LiPt$_{6}$Zn in P4/mmm by PET-OMAD-S (machine-learned potential) -> B$_{0}$ 202 GPa
AlMoCo$_{4}$ in F$\bar{4}$3m by EAM (force field) -> B$_{0}$ 143 GPa